Calculated properties

dhcp Fe (P63/mmc) by PBEsol (remark: doubtful) => density 9.275 g/cm³, mean distance to the nearest neighbour 2.406 Å, lattice constant a 2.430 Å, lattice constant c 7.820 Å, mean distance from the Fe site to its 12 nearest neighbours 2.418 Å [lab value: Fe (α, bcc, Im-3m): density = 7.87 g/cm³ (298 K)]
Li4MnCo3O8 (C2/m) by PBE => density 4.763 g/cm³, mean distance to the nearest neighbour 1.976 Å, lattice constant a 10.02 Å, lattice constant b 5.682 Å, lattice constant c 5.745 Å, β of the conventional cell 124.3 °